Relaxed structures from a DFT study of interstitial O near the interface of amorphous Al2O3 on bixbyite In2O3(001)

They can include metastable forms and reference structures, such as a clean host or a free molecule. Learned potentials proposed many of the starting structures, and made any amorphous part.

A periodic cell (Al44In48O139, charge +1, net moment 1 μB), relaxed in HSE06:
231
Lattice="10.1571 0 0 0 10.1571 0 0 0 26.5713" pbc="T T T"
O 1.609 1.159 0.002
O 8.735 6.335 0.013
O 6.565 4.111 0.055
O 2.033 4.466 0.154
O 3.869 9.434 0.355
In 2.628 7.752 0.981
In 7.912 2.707 1.135
In 0.157 4.934 1.06
In 0.206 9.828 1.088
In 2.725 2.78 1.234
In 7.638 7.761 1.222
In 5.279 0.548 1.266
In 5.374 5.427 1.328
O 9.311 1.248 2.082
O 1.209 6.422 2.128
O 6.313 9.096 2.147
O 4.229 4.01 2.22
O 4.002 6.776 2.348
O 1.712 9.157 2.419
O 8.764 4.142 2.478
O 9.087 8.68 2.506
O 3.67 1.328 2.55
O 6.507 1.741 2.6
O 1.38 3.652 2.635
O 6.803 6.343 2.552
In 2.671 5.24 3.339
In 7.825 0.141 3.351
In 9.996 2.687 3.69
In 0.491 7.754 3.674
In 5.52 7.767 3.704
In 4.929 2.665 3.781
In 2.669 0.153 4.006
In 7.811 5.22 4.083
O 1.361 1.712 4.822
O 6.455 3.678 4.823
O 9.113 6.807 4.807
O 4.003 8.728 4.763
O 8.761 1.288 4.86
O 3.671 4.13 4.897
O 1.732 6.361 4.874
O 6.791 9.194 4.858
O 6.33 6.437 5.24
O 1.26 9.117 5.208
O 4.104 1.332 5.277
O 9.222 4.034 5.258
In 0.163 0.5 6.231
In 2.694 2.704 6.24
In 7.787 2.7 6.244
In 0.163 5.588 6.241
In 2.675 7.78 6.231
In 7.761 7.782 6.226
In 5.231 9.97 6.229
In 5.229 4.901 6.253
O 6.349 1.365 7.178
O 1.28 4.05 7.204
O 4.099 6.44 7.194
O 9.188 9.124 7.17
O 3.646 9.207 7.544
O 1.722 1.283 7.578
O 9.127 1.728 7.634
O 6.806 4.128 7.554
O 8.737 6.362 7.553
O 1.339 6.817 7.643
O 6.412 8.755 7.623
O 4.036 3.667 7.666
In 7.76 0.17 8.407
In 2.689 5.245 8.441
In 0.504 2.707 8.77
In 5.577 2.706 8.783
In 4.866 7.795 8.759
In 9.953 7.787 8.767
In 2.679 0.168 9.112
In 7.774 5.248 9.098
O 6.417 6.823 9.828
O 6.795 1.29 9.934
O 4.019 1.734 9.926
O 9.119 3.667 9.867
O 1.331 8.762 9.884
O 8.728 9.213 9.924
O 1.713 4.13 9.978
O 3.637 6.39 9.958
O 1.256 1.366 10.348
O 6.372 4.068 10.297
O 9.196 6.436 10.325
O 4.085 9.155 10.311
In 5.195 0.534 11.321
In 2.683 2.686 11.345
In 7.784 2.717 11.282
In 0.143 4.884 11.303
In 5.251 5.608 11.279
In 2.681 7.824 11.301
In 7.722 7.795 11.272
In 0.119 10.005 11.298
O 4.136 4.04 12.164
O 6.288 9.14 12.216
O 9.174 1.374 12.37
O 1.236 6.431 12.351
O 6.419 1.811 12.629
O 8.757 4.123 12.633
O 6.8 6.37 12.593
O 9.089 8.777 12.621
O 1.675 9.194 12.65
O 1.36 3.654 12.745
O 4.028 6.877 12.675
O 3.621 1.306 12.837
In 7.671 0.13 13.42
In 2.743 5.272 13.383
In 0.377 7.753 13.777
In 4.919 2.727 13.85
In 9.993 2.731 13.907
In 5.512 7.748 13.92
In 7.872 5.31 14.141
In 2.561 0.057 14.271
O 3.846 4.255 14.812
O 8.909 6.984 14.855
O 6.972 8.959 14.867
O 4.159 9.049 14.989
O 1.057 1.402 15.062
O 6.718 3.563 15.07
O 8.672 1.117 15.192
O 5.791 1.245 15.214
O 6.119 6.147 15.24
O 9.342 4.157 15.33
O 2.17 6.271 15.25
O 1.1 8.891 15.42
Al 7.25 1.996 15.781
Al 7.978 8.062 15.934
Al 4.767 0.137 16.09
Al 10.131 0.164 16.072
Al 6.003 4.726 16.221
O 3.332 1.16 16.262
Al 3.06 4.925 16.283
O 1.605 3.863 16.414
Al 1.684 7.296 16.643
Al 1.907 2.084 16.706
Al 0.059 4.765 16.712
O 9.13 9.043 16.901
O 4.624 4.087 17.122
O 0.129 6.497 17.177
O 7.433 4.866 17.379
O 7.027 7.61 17.352
O 0.62 1.08 17.508
O 7.302 2.051 17.554
O 2.863 6.119 17.647
O 5.547 9.899 17.603
O 1.471 8.495 17.994
O 9.757 3.942 18.321
Al 9.871 8.107 18.312
Al 7.986 3.476 18.397
Al 7.541 6.312 18.372
O 2.435 2.777 18.48
Al 4.157 3.203 18.56
Al 5.845 8.31 18.585
Al 6.511 0.809 18.711
O 4.138 8.006 19.034
Al 0.759 0.713 19.238
Al 2.569 8.713 19.343
O 5.016 1.831 19.405
Al 1.08 3.573 19.367
Al 3.399 6.249 19.385
O 6.183 6.587 19.412
O 8.884 6.911 19.392
O 6.842 9.401 19.592
O 9.769 9.525 19.563
O 2.449 0.271 19.733
O 6.914 3.895 19.713
O 4.265 4.575 19.65
O 7.723 1.437 20.04
O 0.282 2.179 20.171
O 2.077 7.292 20.27
O 1.861 4.794 20.382
Al 5.906 5.276 20.572
Al 8.295 9.828 20.601
Al 3.879 1.017 20.783
Al 6.437 2.533 20.881
O 4.172 6.211 21.246
Al 8.546 6.716 21.17
Al 3.613 4.275 21.431
Al 9.215 2.253 21.54
O 3.06 2.486 21.526
Al 1.59 6.163 21.624
O 5.492 1.199 21.736
O 7.264 5.655 21.733
O 8.111 8.355 21.722
O 5.4 3.93 21.773
O 3.624 9.506 21.767
O 9.164 0.534 22.02
O 9.988 6.047 21.969
O 7.705 2.925 22.088
Al 3.863 7.729 22.133
O 0.085 3.361 22.547
O 5.645 7.905 22.738
Al 1.781 2.829 22.814
O 2.498 4.654 22.843
O 2.25 7.366 22.833
O 1.475 0.958 22.955
Al 6.85 4.201 23.026
Al 2.906 10.131 23.234
Al 7.265 8.411 23.262
Al 10.145 0.09 23.417
Al 9.82 4.935 23.391
Al 5.727 1.159 23.466
O 4.686 7.841 23.839
O 10.141 8.577 23.989
O 6.99 10.059 23.973
O 6.117 2.735 24.135
O 5.904 5.416 24.127
O 4.136 0.82 24.165
O 8.26 4.693 24.157
O 0.734 5.826 24.55
O 7.859 7.332 24.485
Al 1.651 7.698 24.537
O 1.681 3.071 24.596
O 2.391 9.351 24.685
O 9.509 1.055 24.826
Al 2.273 4.825 24.977
Al 4.703 6.422 25.037
O 4.228 4.576 25.293
Al 7.936 0.39 25.414
Al 7.393 5.737 25.376
Al 9.37 7.755 25.445
O 2.997 6.739 25.462
Al 0.5 2.232 25.602
Al 5.357 3.17 25.64
Al 3.214 0.429 25.768
O 5.952 6.701 26.325
O 0.813 8.058 26.345
O 8.554 9.16 26.351
O 6.907 1.273 26.479
O 4.238 1.991 26.451
O 9.615 3.244 26.547

A periodic cell (Al44In48O139), relaxed in HSE06:
231
Lattice="10.1571 0 0 0 10.1571 0 0 0 26.5713" pbc="T T T"
O 9.553 3.232 0.011
O 6.39 3.947 0.223
O 1.904 4.467 0.284
O 3.846 9.46 0.389
In 2.646 7.761 0.981
In 7.847 2.683 1.147
In 0.051 4.95 1.107
In 0.202 9.847 1.103
In 7.6 7.757 1.173
In 5.27 0.557 1.27
In 2.685 2.775 1.274
In 5.356 5.41 1.324
O 9.292 1.245 2.122
O 6.296 9.084 2.148
O 1.17 6.424 2.159
O 4.162 4.03 2.269
O 3.99 6.778 2.355
O 1.695 9.164 2.442
O 8.716 4.132 2.503
O 9.059 8.666 2.501
O 3.647 1.329 2.575
O 6.477 1.714 2.65
O 6.789 6.344 2.557
O 1.349 3.628 2.712
In 2.631 5.236 3.341
In 7.808 0.12 3.35
In 9.96 2.67 3.708
In 0.465 7.757 3.672
In 5.504 7.76 3.691
In 4.897 2.67 3.788
In 2.649 0.148 4.018
In 7.78 5.222 4.09
O 6.427 3.676 4.84
O 9.094 6.803 4.822
O 3.992 8.722 4.774
O 8.731 1.269 4.886
O 1.334 1.694 4.853
O 3.644 4.132 4.932
O 1.714 6.357 4.894
O 6.773 9.184 4.87
O 1.24 9.105 5.228
O 4.084 1.33 5.298
O 9.191 4.03 5.278
O 6.307 6.434 5.254
In 0.143 0.493 6.24
In 2.673 2.701 6.245
In 7.763 2.692 6.247
In 0.146 5.583 6.24
In 2.66 7.774 6.232
In 7.742 7.777 6.227
In 5.216 9.964 6.226
In 5.206 4.896 6.256
O 6.33 1.359 7.191
O 1.259 4.047 7.216
O 4.084 6.437 7.207
O 9.169 9.118 7.183
O 1.706 1.28 7.596
O 6.787 4.123 7.566
O 8.722 6.361 7.563
O 6.398 8.753 7.633
O 3.632 9.201 7.553
O 9.108 1.724 7.65
O 4.016 3.664 7.687
O 1.325 6.812 7.656
In 7.744 0.166 8.411
In 2.674 5.243 8.444
In 0.49 2.703 8.773
In 5.564 2.705 8.786
In 4.853 7.793 8.759
In 9.941 7.786 8.768
In 2.671 0.166 9.114
In 7.762 5.247 9.099
O 6.408 6.825 9.835
O 6.785 1.289 9.942
O 4.011 1.729 9.932
O 9.11 3.669 9.869
O 1.321 8.762 9.887
O 8.718 9.214 9.932
O 1.703 4.128 9.984
O 3.627 6.388 9.965
O 6.365 4.069 10.304
O 9.186 6.437 10.331
O 4.08 9.154 10.317
O 1.25 1.367 10.358
In 5.19 0.534 11.325
In 2.678 2.686 11.346
In 7.778 2.718 11.28
In 0.136 4.885 11.302
In 5.245 5.611 11.28
In 2.678 7.824 11.302
In 7.719 7.797 11.275
In 0.115 10.003 11.3
O 4.133 4.04 12.16
O 6.287 9.143 12.221
O 1.233 6.432 12.347
O 9.169 1.376 12.368
O 6.417 1.815 12.631
O 8.75 4.125 12.629
O 6.797 6.372 12.596
O 9.09 8.779 12.626
O 1.679 9.197 12.648
O 1.355 3.657 12.742
O 4.029 6.878 12.676
O 3.625 1.308 12.837
In 7.67 0.136 13.423
In 2.74 5.271 13.376
In 0.385 7.756 13.78
In 4.922 2.727 13.856
In 9.991 2.733 13.903
In 5.516 7.746 13.925
In 7.871 5.314 14.14
In 2.571 0.058 14.271
O 3.833 4.242 14.799
O 8.912 6.989 14.848
O 6.982 8.961 14.867
O 1.066 1.413 15.05
O 4.172 9.047 14.987
O 6.726 3.568 15.078
O 8.682 1.128 15.189
O 5.806 1.244 15.208
O 6.115 6.142 15.238
O 2.18 6.281 15.232
O 9.35 4.171 15.313
O 1.112 8.906 15.408
Al 7.258 2.001 15.785
Al 8 8.075 15.934
Al 4.785 0.135 16.088
Al 10.149 0.177 16.067
O 3.345 1.159 16.231
Al 6.029 4.736 16.24
Al 3.073 4.925 16.273
O 1.611 3.871 16.396
Al 1.708 7.293 16.642
Al 1.927 2.094 16.694
Al 0.067 4.777 16.695
O 9.153 9.058 16.892
O 4.637 4.085 17.108
O 0.144 6.508 17.154
O 7.056 7.617 17.345
O 7.456 4.881 17.383
O 0.647 1.089 17.496
O 7.314 2.062 17.553
O 2.875 6.121 17.623
O 5.57 9.908 17.598
O 1.502 8.501 17.98
O 9.768 3.947 18.29
Al 9.903 8.136 18.311
O 2.461 2.778 18.447
Al 8.004 3.482 18.4
Al 7.587 6.332 18.376
Al 4.181 3.203 18.557
Al 5.868 8.311 18.59
Al 6.521 0.825 18.721
O 4.16 7.998 19.003
Al 0.797 0.74 19.234
Al 1.104 3.6 19.322
Al 2.61 8.726 19.329
O 5.029 1.826 19.391
Al 3.338 6.21 19.392
O 6.231 6.612 19.408
O 8.935 6.94 19.381
O 9.799 9.557 19.543
O 4.307 4.571 19.641
O 6.87 9.421 19.585
O 2.482 0.285 19.723
O 6.942 3.905 19.714
O 7.748 1.464 20.045
O 0.31 2.213 20.144
O 1.89 4.899 20.208
O 2.099 7.345 20.28
Al 5.957 5.315 20.58
Al 8.334 9.859 20.591
Al 3.918 1.031 20.788
Al 6.485 2.574 20.916
O 4.201 6.229 21.217
Al 8.622 6.746 21.172
Al 3.692 4.279 21.412
Al 9.249 2.288 21.538
O 3.1 2.507 21.506
Al 1.664 6.165 21.618
O 5.526 1.241 21.744
O 7.348 5.675 21.688
O 8.158 8.391 21.702
O 5.454 3.971 21.783
O 3.668 9.537 21.77
O 9.226 0.564 22
O 10.064 6.081 21.967
O 7.742 2.95 22.124
Al 3.911 7.744 22.134
O 0.131 3.393 22.5
O 2.47 4.686 22.672
O 5.682 7.908 22.723
Al 1.82 2.889 22.811
O 2.31 7.385 22.829
O 1.529 1.014 22.986
Al 6.918 4.276 23.076
Al 2.951 0.005 23.241
Al 7.282 8.469 23.224
Al 0.036 0.134 23.417
Al 9.947 4.963 23.391
Al 5.756 1.216 23.483
O 4.731 7.782 23.833
O 0.083 8.629 23.991
O 7.015 10.103 23.952
O 6.094 5.479 24.132
O 4.164 0.867 24.17
O 6.131 2.771 24.183
O 8.403 4.737 24.155
O 7.968 7.465 24.45
Al 1.735 7.706 24.531
O 1.633 3.187 24.599
O 0.827 5.889 24.565
O 2.46 9.364 24.686
O 9.513 1.096 24.804
Al 4.767 6.264 24.99
Al 2.285 4.88 25.189
Al 7.47 5.9 25.208
O 4.083 4.554 25.333
Al 7.959 0.398 25.409
Al 9.458 7.823 25.445
O 3.061 6.761 25.509
Al 0.475 2.29 25.606
Al 5.238 3.228 25.624
Al 3.218 0.455 25.784
O 6.01 6.679 26.326
O 0.866 8.1 26.366
O 8.613 9.19 26.356
O 6.92 1.175 26.53
O 4.185 1.98 26.466
O 8.766 6.38 26.544
O 1.579 1.19 26.565

A periodic cell (Al44In48O139, charge -1, net moment 1 μB), relaxed in HSE06:
231
Lattice="10.1571 0 0 0 10.1571 0 0 0 26.5713" pbc="T T T"
O 9.54 3.244 0.023
O 6.359 3.939 0.254
O 1.889 4.487 0.287
O 3.825 9.511 0.39
In 2.635 7.794 0.982
In 7.835 2.682 1.131
In 0.031 4.977 1.093
In 0.187 9.882 1.082
In 7.582 7.789 1.163
In 5.261 0.58 1.262
In 2.659 2.793 1.269
In 5.355 5.418 1.347
O 9.276 1.26 2.124
O 1.154 6.444 2.156
O 6.277 9.104 2.156
O 4.141 4.047 2.279
O 3.979 6.797 2.368
O 1.676 9.189 2.443
O 8.703 4.145 2.499
O 9.044 8.688 2.496
O 3.63 1.348 2.577
O 6.467 1.724 2.646
O 6.788 6.366 2.57
O 1.337 3.642 2.72
In 2.617 5.251 3.339
In 7.793 0.128 3.35
In 9.945 2.679 3.704
In 0.446 7.772 3.665
In 5.495 7.768 3.695
In 4.88 2.679 3.785
In 2.638 0.156 4.016
In 7.77 5.226 4.089
O 6.415 3.675 4.839
O 9.085 6.809 4.824
O 3.98 8.727 4.781
O 8.719 1.272 4.886
O 1.319 1.697 4.855
O 3.629 4.136 4.939
O 1.699 6.363 4.893
O 6.765 9.186 4.877
O 1.229 9.107 5.23
O 4.074 1.33 5.301
O 9.176 4.031 5.279
O 6.295 6.433 5.263
In 0.131 0.489 6.241
In 2.662 2.698 6.248
In 7.751 2.687 6.249
In 0.136 5.582 6.24
In 2.648 7.771 6.235
In 7.731 7.771 6.234
In 5.204 9.96 6.233
In 5.196 4.89 6.262
O 6.322 1.35 7.196
O 1.246 4.04 7.213
O 4.071 6.43 7.209
O 9.161 9.109 7.191
O 1.699 1.268 7.598
O 9.098 1.712 7.648
O 6.776 4.113 7.567
O 8.711 6.35 7.565
O 6.386 8.744 7.639
O 3.622 9.191 7.56
O 4.008 3.654 7.693
O 1.313 6.805 7.657
In 7.739 0.15 8.421
In 2.662 5.231 8.45
In 0.484 2.683 8.777
In 5.554 2.687 8.797
In 4.844 7.777 8.769
In 9.93 7.77 8.781
In 2.66 0.145 9.126
In 7.756 5.225 9.106
O 6.4 6.806 9.838
O 6.774 1.262 9.945
O 4.006 1.698 9.932
O 9.098 3.637 9.865
O 1.314 8.74 9.897
O 8.708 9.189 9.947
O 1.694 4.102 9.976
O 3.617 6.373 9.966
O 6.364 4.042 10.305
O 9.176 6.41 10.329
O 4.078 9.133 10.327
O 1.236 1.337 10.363
In 5.189 0.503 11.35
In 2.674 2.651 11.347
In 7.774 2.675 11.295
In 0.125 4.853 11.3
In 5.242 5.586 11.286
In 2.671 7.805 11.32
In 7.71 7.768 11.296
In 0.109 9.969 11.334
O 4.122 4.012 12.129
O 1.216 6.406 12.334
O 6.28 9.108 12.266
O 9.154 1.327 12.385
O 6.412 1.775 12.635
O 8.75 4.086 12.615
O 6.796 6.331 12.596
O 9.082 8.73 12.65
O 1.344 3.619 12.721
O 4.032 6.853 12.678
O 1.676 9.164 12.666
O 3.623 1.271 12.837
In 2.724 5.24 13.349
In 7.656 0.061 13.5
In 0.368 7.698 13.817
In 4.919 2.694 13.865
In 10.005 2.68 13.905
In 5.511 7.702 13.966
In 7.883 5.27 14.138
In 2.58 0.02 14.303
O 3.804 4.203 14.752
O 8.906 6.923 14.891
O 1.069 1.368 15.049
O 6.708 3.547 15.031
O 6.981 8.863 14.959
O 4.178 9.012 15.031
O 8.682 1.072 15.193
O 5.829 1.185 15.186
O 2.184 6.286 15.18
O 9.359 4.114 15.291
O 6.155 6.127 15.258
O 1.1 8.874 15.406
Al 7.267 1.994 15.748
Al 4.821 0.1 16.131
Al 10.131 0.098 16.101
Al 7.936 7.91 16.067
O 3.365 1.133 16.223
Al 3.085 4.916 16.229
O 1.624 3.858 16.345
Al 6.111 4.72 16.272
Al 1.735 7.279 16.621
Al 1.931 2.077 16.675
Al 0.055 4.742 16.693
O 9.131 8.963 16.929
O 4.652 4.112 17.057
O 0.202 6.469 17.155
O 7.53 4.811 17.345
O 0.659 1.051 17.485
O 7.302 2.079 17.483
O 7.059 7.426 17.543
O 2.901 6.129 17.565
O 5.639 9.916 17.652
O 1.526 8.5 17.939
O 9.844 3.883 18.261
Al 9.929 8.006 18.316
O 2.468 2.772 18.404
Al 4.161 3.282 18.52
Al 8.099 3.37 18.473
Al 6.558 0.946 18.72
Al 7.454 6.013 18.714
Al 5.974 8.34 18.704
O 4.208 7.992 18.969
Al 0.868 0.728 19.221
O 5.073 1.954 19.32
Al 1.148 3.607 19.32
Al 3.338 6.228 19.339
Al 2.657 8.73 19.279
O 8.972 6.85 19.431
O 9.887 9.523 19.545
O 4.225 4.623 19.6
O 2.566 0.291 19.7
O 7.232 4.314 19.678
O 6.983 9.617 19.655
O 6.288 6.824 19.752
O 7.842 1.919 19.857
O 0.399 2.195 20.142
O 1.874 4.915 20.223
O 2.069 7.364 20.2
Al 8.485 9.754 20.618
Al 3.998 1.13 20.764
Al 6.545 2.982 20.829
Al 8.798 6.753 21.216
Al 5.919 6.124 21.317
O 4.056 6.328 21.303
Al 9.222 2.372 21.42
Al 3.735 4.355 21.362
O 3.142 2.572 21.496
Al 1.793 6.237 21.622
O 5.597 1.495 21.652
O 8.351 8.394 21.75
O 5.529 4.279 21.782
O 3.765 9.672 21.823
O 9.179 0.65 21.929
O 7.548 5.79 21.954
O 0.053 6.129 22.023
O 7.763 3.059 22.12
O 5.826 7.808 22.204
Al 4.01 7.889 22.308
O 0.125 3.45 22.434
O 2.519 4.726 22.683
Al 1.815 2.97 22.761
O 2.338 7.516 22.84
O 1.488 1.087 22.964
Al 7.193 8.416 23.118
Al 2.937 0.137 23.224
Al 7.006 4.305 23.167
Al 10.143 0.204 23.364
Al 5.765 1.307 23.388
Al 9.995 4.998 23.401
O 6.954 10.105 23.857
O 4.677 7.804 24.016
O 0.097 8.718 23.994
O 4.161 1.01 24.136
O 6.165 2.826 24.182
O 8.47 4.762 24.247
O 6.116 5.517 24.18
O 7.94 7.537 24.439
Al 1.746 7.787 24.53
O 1.564 3.267 24.568
O 0.847 5.965 24.587
O 2.498 9.443 24.665
O 9.448 1.146 24.757
Al 4.768 6.309 25.046
Al 2.275 4.93 25.197
Al 7.504 5.972 25.216
Al 7.894 0.4 25.338
O 4.078 4.595 25.346
Al 9.449 7.901 25.415
Al 0.434 2.324 25.566
Al 5.23 3.253 25.615
O 3.036 6.8 25.589
Al 3.226 0.515 25.77
O 8.584 9.24 26.341
O 6.03 6.7 26.377
O 0.854 8.188 26.364
O 1.557 1.24 26.532
O 6.888 1.185 26.495
O 4.171 2.019 26.471
O 8.781 6.444 26.542

A periodic cell (Al44In48O139, charge -1, net moment 1 μB), relaxed in HSE06:
231
Lattice="10.1571 0 0 0 10.1571 0 0 0 26.5713" pbc="T T T"
O 6.965 1.196 0.001
O 9.59 3.289 0.027
O 6.421 4.039 0.191
O 1.969 4.606 0.284
O 3.872 9.568 0.42
In 2.674 7.851 0.938
In 7.863 2.75 1.125
In 0.08 5.02 1.093
In 7.603 7.815 1.123
In 0.202 9.889 1.078
In 5.335 5.515 1.228
In 5.3 0.65 1.282
In 2.706 2.873 1.256
O 9.311 1.292 2.113
O 6.315 9.15 2.142
O 1.183 6.486 2.166
O 4.191 4.131 2.259
O 3.997 6.866 2.313
O 1.704 9.234 2.436
O 8.733 4.185 2.495
O 6.784 6.399 2.514
O 9.061 8.713 2.485
O 3.654 1.416 2.579
O 6.501 1.791 2.662
O 1.364 3.692 2.697
In 7.822 0.168 3.333
In 2.649 5.309 3.319
In 9.973 2.72 3.687
In 0.47 7.815 3.655
In 5.519 7.815 3.66
In 4.902 2.743 3.774
In 2.661 0.203 4
In 7.777 5.272 4.056
O 1.339 1.742 4.845
O 6.434 3.727 4.84
O 9.1 6.846 4.808
O 4.002 8.765 4.762
O 8.742 1.312 4.876
O 3.646 4.183 4.925
O 1.723 6.402 4.889
O 6.786 9.23 4.863
O 6.309 6.478 5.231
O 1.25 9.15 5.221
O 4.094 1.375 5.294
O 9.192 4.073 5.263
In 0.146 0.529 6.228
In 2.679 2.739 6.235
In 7.77 2.73 6.234
In 5.214 4.936 6.249
In 0.15 5.619 6.223
In 2.666 7.811 6.221
In 7.746 7.812 6.213
In 5.222 9.999 6.214
O 6.339 1.388 7.188
O 1.257 4.077 7.208
O 4.086 6.468 7.201
O 9.175 9.148 7.178
O 3.638 9.229 7.547
O 1.71 1.308 7.59
O 9.11 1.752 7.641
O 6.787 4.149 7.562
O 8.72 6.387 7.553
O 1.326 6.841 7.648
O 6.399 8.779 7.626
O 4.02 3.693 7.683
In 7.75 0.188 8.408
In 2.668 5.264 8.438
In 0.494 2.72 8.769
In 5.561 2.721 8.783
In 4.857 7.812 8.755
In 9.936 7.802 8.765
In 2.666 0.177 9.111
In 7.763 5.26 9.095
O 6.404 6.834 9.831
O 6.78 1.296 9.943
O 4.01 1.733 9.926
O 9.102 3.668 9.868
O 1.319 8.771 9.886
O 8.713 9.222 9.931
O 1.7 4.133 9.977
O 3.626 6.399 9.956
O 6.365 4.073 10.3
O 9.18 6.44 10.323
O 4.077 9.16 10.315
O 1.241 1.367 10.357
In 5.188 0.532 11.332
In 2.673 2.679 11.347
In 7.769 2.713 11.292
In 0.119 4.875 11.302
In 5.238 5.61 11.276
In 2.674 7.825 11.301
In 7.713 7.797 11.282
In 0.111 10.001 11.315
O 4.125 4.035 12.144
O 6.285 9.14 12.232
O 1.224 6.422 12.314
O 9.155 1.364 12.381
O 6.409 1.805 12.645
O 8.734 4.117 12.63
O 6.785 6.364 12.591
O 9.089 8.766 12.628
O 1.331 3.637 12.731
O 4.022 6.871 12.674
O 1.67 9.175 12.655
O 3.616 1.284 12.83
In 2.728 5.258 13.349
In 7.663 0.111 13.458
In 0.372 7.711 13.786
In 4.909 2.682 13.883
In 9.987 2.709 13.924
In 5.516 7.721 13.946
In 7.832 5.286 14.15
In 2.567 0.018 14.285
O 3.757 4.161 14.768
O 8.878 6.967 14.831
O 6.988 8.92 14.897
O 1.032 1.335 15.039
O 4.171 9.014 14.985
O 6.671 3.542 15.108
O 8.659 1.098 15.212
O 5.801 1.188 15.23
O 6.074 6.091 15.227
O 2.099 6.232 15.184
O 9.277 4.123 15.314
O 1.093 8.84 15.427
Al 7.238 1.983 15.803
Al 7.997 8.03 15.988
Al 4.775 0.08 16.122
Al 10.136 0.122 16.085
O 3.327 1.115 16.196
Al 2.977 4.807 16.219
O 1.518 3.758 16.314
Al 6.014 4.727 16.293
Al 1.606 7.22 16.634
Al 1.905 2.026 16.697
Al 0.007 4.716 16.702
O 9.16 9.019 16.934
O 4.592 4.069 17.113
O 0.028 6.457 17.131
O 7.437 4.863 17.425
O 7.036 7.57 17.376
O 0.665 1.001 17.512
O 7.276 2.047 17.563
O 2.609 5.899 17.563
O 5.475 9.871 17.675
O 1.541 8.386 18.037
O 9.733 3.872 18.286
O 2.443 2.759 18.41
Al 7.967 3.448 18.447
Al 7.629 6.329 18.423
Al 9.922 8.139 18.388
O 4.115 7.53 18.478
Al 4.165 3.174 18.583
Al 6.52 0.8 18.724
Al 5.842 8.271 18.739
Al 0.87 0.654 19.258
Al 1.076 3.556 19.309
Al 3.132 5.999 19.262
Al 2.882 8.657 19.283
O 5.048 1.825 19.412
O 8.978 6.943 19.447
O 6.34 6.631 19.528
O 7.061 9.423 19.455
O 9.848 9.519 19.625
O 2.556 0.224 19.678
O 4.219 4.54 19.675
O 6.934 3.93 19.758
O 7.783 1.503 20.049
O 0.366 2.144 20.145
O 1.753 4.949 20.113
O 4.589 8.649 20.16
O 2.309 7.306 20.294
Al 8.338 9.845 20.627
Al 5.99 5.364 20.69
Al 3.951 0.972 20.819
Al 6.516 2.571 20.943
Al 8.609 6.804 21.247
O 4.399 6.137 21.386
Al 9.271 2.275 21.501
O 3.139 2.516 21.548
Al 3.807 4.295 21.505
Al 1.726 6.217 21.626
O 5.582 1.22 21.758
O 5.527 3.92 21.828
O 7.407 5.662 21.786
O 7.94 8.402 21.773
Al 4.047 7.852 21.921
O 3.621 9.707 21.946
O 9.229 0.555 22.007
O 10.116 6.2 22.004
O 7.79 2.924 22.147
O 0.139 3.459 22.404
O 2.451 4.727 22.604
Al 1.806 2.951 22.775
O 2.489 7.423 22.805
O 1.467 1.122 23.084
Al 7.018 4.246 23.107
Al 2.916 0.172 23.336
Al 6.97 8.356 23.305
Al 0.007 0.164 23.435
Al 10.024 5.009 23.378
O 5.26 7.807 23.387
Al 5.745 1.236 23.503
O 0.174 8.662 23.975
O 6.92 10.071 23.998
O 4.135 1.049 24.236
O 6.212 2.765 24.214
O 8.508 4.732 24.186
O 6.179 5.422 24.178
O 8.002 7.464 24.417
Al 1.834 7.783 24.449
O 1.557 3.338 24.567
O 0.885 6.011 24.555
O 2.512 9.443 24.742
O 9.476 1.127 24.816
Al 4.864 6.454 24.777
O 4.099 4.647 25.221
Al 2.328 4.989 25.175
Al 7.545 5.9 25.216
Al 7.924 0.399 25.395
O 3.17 6.889 25.432
Al 9.514 7.836 25.393
Al 0.46 2.35 25.564
Al 5.258 3.345 25.569
Al 3.24 0.568 25.826
O 6.044 6.795 26.255
O 8.627 9.196 26.316
O 0.882 8.175 26.397
O 1.605 1.298 26.536
O 4.23 2.105 26.502
O 8.813 6.407 26.541
